According to harmonic transition-state theory on RPBE//rev-vdW-DF2, O abstraction from HCHO* to give CH₂* and O* on Mo(110) bearing 1.7 PhEt per nm² (1.75 nm² cell, PhEt: ethylbenzene) (remark: the search may have missed a lower arrangement of the layer) has a log10(kf/s⁻¹) at 200 °C of 7.2, a log10(kf/s⁻¹) at 300 °C of 8.2, a log10(kf/s⁻¹) at 400 °C of 9.0 and a common logarithm of the rate constant of the back reaction in s⁻¹ per site, at 300 °C and unit coverages of -6.6.
At the harmonic transition-state theory on rev-vdW-DF2 level, the dissociation of adsorbed H₂O into adsorbed OH and H on CO-precovered Ru(0001) (9.8 CO per nm²) (1.02 nm² cell) (remark: this method missed its lab check on clean surfaces' barriers) shows a log10(kf/s⁻¹) at 200 °C of 0.8, a log10(kf/s⁻¹) at 300 °C of 3.0, a log10(kf/s⁻¹) at 400 °C of 4.6 and a common logarithm of the rate constant of the back reaction in s⁻¹ per site, at 300 °C and unit coverages of 2.1.
According to harmonic transition-state theory on optB88-vdW//rev-vdW-DF2, AlFI* → AlF* + I* on the Al-terminated Ni₂Al₃(101̄1) surface (remark: the same calculation in rev-vdW-DF2 missed its lab check on barriers) has a log10(kf/s⁻¹) at 200 °C of 8.9, a log10(kf/s⁻¹) at 300 °C of 9.4, a log10(kf/s⁻¹) at 400 °C of 9.8 and a common logarithm of the rate constant of the back reaction in s⁻¹ per site, at 300 °C and unit coverages of 5.1.
According to harmonic transition-state theory on rev-vdW-DF2, SiI* → I* + Si* on the Si-terminated HfSi(210) surface (b < c < a setting) (remark: this method missed its lab check on barriers) has a log10(kf/s⁻¹) at 200 °C of 11.5, a log10(kf/s⁻¹) at 300 °C of 11.6, a log10(kf/s⁻¹) at 400 °C of 11.7 and a common logarithm of the rate constant of the back reaction in s⁻¹ per site, at 300 °C and unit coverages of 8.4.
At the harmonic transition-state theory on optB88-vdW//rev-vdW-DF2 level, the reaction CC(O)O* → CO2* + C* on Ir(100) (remark: the same calculation in rev-vdW-DF2 missed its lab check on barriers) shows a log10(kf/s⁻¹) at 200 °C of 7.9, a log10(kf/s⁻¹) at 300 °C of 8.9, a log10(kf/s⁻¹) at 400 °C of 9.7 and a common logarithm of the rate constant of the back reaction in s⁻¹ per site, at 300 °C and unit coverages of 5.4.
At the harmonic transition-state theory on optB88-vdW//rev-vdW-DF2 level, the reaction Rh(acac)2* → Rh(CH3C(O)CHC(CH2)O)(acac)* + H* on Rh(100) (acac: acetylacetonate) (remark: the same calculation in rev-vdW-DF2 missed its lab check on barriers) shows a log10(kf/s⁻¹) at 200 °C of 9.8, a log10(kf/s⁻¹) at 300 °C of 10.3, a log10(kf/s⁻¹) at 400 °C of 10.6 and a common logarithm of the rate constant of the back reaction in s⁻¹ per site, at 300 °C and unit coverages of 6.6.
According to harmonic transition-state theory on rev-vdW-DF2, the reaction RuCl2(CO)3* → RuCl2(CO)2* + CO* on Al-terminated RuAl(100) precovered with 3.7 Cl per nm² (1.07 nm² cell) (remark: this method missed its lab check on clean surfaces' barriers; the search may have missed a lower arrangement of the layer; may be too fast, as any rise to the separated fragments isn't counted) has a log10(kf/s⁻¹) at 200 °C of 1.0, a log10(kf/s⁻¹) at 300 °C of 2.8, a log10(kf/s⁻¹) at 400 °C of 4.1 and a log10 of the reactive sticking probability at 300 °C, assuming no blocking by the layer of 0.0.
According to harmonic transition-state theory on optB88-vdW//rev-vdW-DF2, splitting of chemisorbed SiHBr₂ into adsorbed SiHBr and a bromine adatom on Si-terminated WSi₂(112) with the tetragonal structure (remark: the same calculation in rev-vdW-DF2 missed its lab check on barriers; no saddle, as the path falls straight to the products) has a log10(kf/s⁻¹) at 200 °C of 9.8, a log10(kf/s⁻¹) at 300 °C of 10.2 and a log10(kf/s⁻¹) at 400 °C of 10.5.
According to harmonic transition-state theory on optB88-vdW//rev-vdW-DF2, the bond-breaking step that turns adsorbed CH₃CH₂CH₂CH₂ into adsorbed CH₃CH₂CH₂CH plus hydrogen adatom on Co/Si-terminated CoSi₂(110) (remark: the same calculation in rev-vdW-DF2 missed its lab check on barriers; the barrier may be too low, as DFT didn't follow the whole path) has a log10(kf/s⁻¹) at 200 °C of 6.2, a log10(kf/s⁻¹) at 300 °C of 7.4, a log10(kf/s⁻¹) at 400 °C of 8.3 and a common logarithm of the rate constant of the back reaction in s⁻¹ per site, at 300 °C and unit coverages of 7.3.
At the harmonic transition-state theory on r2SCAN+rVV10//rev-vdW-DF2 level, the reaction Al(MeCp)Cl2* → Al(MeCp)Cl* + Cl* on Al-terminated D023-ZrAl3(110) (remark: the same calculation in rev-vdW-DF2 missed its lab check on barriers) shows a log10(kf/s⁻¹) at 200 °C of 11.8, a log10(kf/s⁻¹) at 300 °C of 11.9, a log10(kf/s⁻¹) at 400 °C of 12.1, a common logarithm of the rate constant of the back reaction in s⁻¹ per site, at 300 °C and unit coverages of 11.4 and a log10 γ at 300 °C, γ = reaction probability per gas-surface collision of 0.0.
At the harmonic transition-state theory on optB88-vdW//rev-vdW-DF2 level, the reaction Ni(CO)4* → Ni(CO)3* + CO* on Al/Ni-terminated NiAl(110) precovered with 4.3 C2H5 per nm² (0.94 nm² cell) (remark: the same calculation in rev-vdW-DF2 missed its lab check on clean surfaces' barriers; the layer rearranges into a higher form than its reference, and a lower one may exist; may be too fast, as any rise to the separated fragments isn't counted) shows a log10(kf/s⁻¹) at 200 °C of 10.9, a log10(kf/s⁻¹) at 300 °C of 11.2 and a log10(kf/s⁻¹) at 400 °C of 11.3.
At the harmonic transition-state theory on r2SCAN+rVV10//rev-vdW-DF2 level, the reaction Si3H8* → SiH3SiH2SiH2* + H* on Ni/Si-terminated NiSi(111) precovered with 1.7 CH2CHCH2 per nm² (1.16 nm² cell) (remark: the same calculation in rev-vdW-DF2 missed its lab check on clean surfaces' barriers; the saddle has no imaginary mode on a rigid slab; the saddle is mainly another motion than the bond's breaking) shows a log10(kf/s⁻¹) at 200 °C of 11.4, a log10(kf/s⁻¹) at 300 °C of 11.5, a log10(kf/s⁻¹) at 400 °C of 11.6 and a common logarithm of the rate constant of the back reaction in s⁻¹ per site, at 300 °C and unit coverages of -0.1.
According to harmonic transition-state theory on optB88-vdW//rev-vdW-DF2, the reaction CH3C(CH2)(CH3)N* → CH3C(CH2)CH3* + N* on Si-terminated Mo3Si(110) precovered with 14.8 N per nm² (1.35 nm² cell) (remark: the same calculation in rev-vdW-DF2 missed its lab check on clean surfaces' barriers; the surface itself rearranges; the layer rearranges into a lower form than its reference; the layer has a lower arrangement that the search missed; counts from the reactant's rearranged layer; the top may be too high, as its layer is in a higher form than the reactant's; may include a further rebuilding of the surface; no saddle, and the path may rise further) has a log10(kf/s⁻¹) at 200 °C of -3.7, a log10(kf/s⁻¹) at 300 °C of -0.6, a log10(kf/s⁻¹) at 400 °C of 1.6 and a common logarithm of the rate constant of the back reaction in s⁻¹ per site, at 300 °C and unit coverages of 10.9.
According to harmonic transition-state theory on rev-vdW-DF2, the reaction Hf(HCl)(NH)Cl* → Hf(NH)Cl* + HCl* on Hf/N-terminated HfN(100) (remark: this method missed its lab check on barriers; freeing the products takes more than this barrier; a reactant or product has no intact minimum; further bonds break past the saddle) has a log10(kf/s⁻¹) at 200 °C of 10.6, a log10(kf/s⁻¹) at 300 °C of 10.9 and a log10(kf/s⁻¹) at 400 °C of 11.1.
According to harmonic transition-state theory on optB88-vdW//rev-vdW-DF2, CCHCHCHC* dissociating to CHCHC* + CHC* on Al/Cu-terminated θ-CuAl₂ (101) (remark: the same calculation in rev-vdW-DF2 missed its lab check on barriers; the barrier may be too low, as DFT didn't follow the whole path) has a log10(kf/s⁻¹) at 200 °C of 1.1, a log10(kf/s⁻¹) at 300 °C of 3.3, a log10(kf/s⁻¹) at 400 °C of 4.9 and a common logarithm of the rate constant of the back reaction in s⁻¹ per site, at 300 °C and unit coverages of 6.6.
At the harmonic transition-state theory on rev-vdW-DF2 level, the reaction Co(CO)3(NO)* → Co(CO)2(NO)* + CO* on Co/Si-terminated CoSi(100) precovered with 12.8 H per nm² (1.17 nm² cell) (remark: this method missed its lab check on clean surfaces' barriers; the layer rearranges into a higher form than its reference, and a lower one may exist; an adsorbed state may be short-lived; it may split as it lands; the barrier may be far too high, as the top wasn't joined to the reactant; no saddle, as the path falls straight to the products; may be too fast, as any rise to the separated fragments isn't counted) shows a log10(kf/s⁻¹) at 200 °C of 9.8, a log10(kf/s⁻¹) at 300 °C of 10.2 and a log10(kf/s⁻¹) at 400 °C of 10.6.